DFT results

When thiogallate-type Al$_2$CdSe$_4$ is calculated with DFT-PBEsol, the electron effective mass is 0.18 m_0.

When montroydite (HgO) (space group Pnma) (-2.4% biaxial strain in the (010) plane, other dimensions held) is calculated with r2SCAN+D3(BJ), the electron effective mass is 0.83 m_0.

When ordered Mg$_{0.125}$Zn$_{0.875}$S$_{0.625}$Se$_{0.375}$ (space group P3m1) is calculated with DFT-r2SCAN, the electron effective mass is 0.18 m_0.

We ran LDA+U on C$_{20}$H$_8$Br$_2$Mn$_2$O$_8$S$_2$ (space group P$\bar{1}$) (remark: doubtful) and found that its electron effective mass is 3.61 m_0.

We ran DFT-HSE06 on Zn$_4$AtI$_7$ (space group Cm) (remark: doubtful) and found that its electron effective mass is 0.38 m_0.

We ran DFT-PBEsol on SnSr$_3$Te$_4$ (space group Pmm2) and found that its electron effective mass is 0.34 m_0.

We ran DFT-PBEsol on CdB$_2$O$_4$ (space group I4/m) ([001] axis strained uniaxially by -1.2%) and found that its electron effective mass is 0.59 m_0.

When Zn$_3$Pb$_2$S$_2$Se$_3$ (space group Imm2) is calculated with TASK, the electron effective mass is 1.32 m_0.

When SnZnRb$_2$Te$_4$ (space group I$\bar{4}$2m) ([001] axis strained uniaxially by -1.5%) is calculated with DFT (LDA), the electron effective mass is 0.32 m_0.

When BaPbGe2O6 (space group Fm-3m) is calculated with MN15-L, the electron effective mass is 0.14 m_0.

We ran DFT-HSE06 on SnLi$_2$F$_6$ (space group P321) and found that its electron effective mass is 0.75 m_0.

When K$_3$AsS$_4$ (space group I$\bar{4}$3m) is calculated with MN12-SX (remark: doubtful), the electron effective mass is 0.72 m_0.

When SnCaC$_2$O$_6$ (space group R$\bar{3}$) is calculated with SCAN, the electron effective mass is 1.19 m_0.

We ran DFT-PBEsol on AlNaSe$_2$ (space group I$\bar{4}$2d) ([110] axis strained uniaxially by -0.8%) and found that its electron effective mass is 0.22 m_0.

We ran PBEsol+D3(BJ) on Ag2CdSiS2Se2 (space group C2) and found that its electron effective mass is 0.12 m_0.

We ran HLE17 on K$_2$Te$_5$ (space group C2/m) and found that its electron effective mass is 0.20 m_0.

When Hf2N2Se (space group Immm) is calculated with optB86b-vdW (remark: doubtful), the electron effective mass is 0.43 m_0.

When Mg$_7$Se$_5$Te$_2$ (space group R3m) ([11$\bar{2}$0] axis strained uniaxially by +2%) is calculated with DFT-PBEsol, the electron effective mass is 0.18 m_0.

We ran MS0 on SnCdCl$_6$ (space group R$\bar{3}$) and found that its electron effective mass is 0.53 m_0.

When Y2Pd2O5 (space group P42/m) is calculated with DFT-PBEsol, the electron effective mass is 1.38 m_0.

We ran DFT-r2SCAN on BiSrO$_3$ (space group P2$_1$/c) (+3% (010) biaxial strain, out-of-plane dimension fixed) and found that its electron effective mass is 0.39 m_0.

We ran DFT-HSE06 on Li$_2$GeI$_4$ (space group I4/mmm) and found that its electron effective mass is 0.14 m_0.

Experiment gives unstrained WO3 (P21/c) an electron mass of 0.9 m_e (298 K, approximate value). When orthorhombic WO$_3$ (space group Pbcn) (-2% equibiaxial strain in (001)) is calculated with DFT-r2SCAN, the electron effective mass is 0.41 m_0.

When SnLa$_2$BaO$_6$ (space group R$\bar{3}$) is calculated with DFT-PBEsol, the electron effective mass is 0.46 m_0.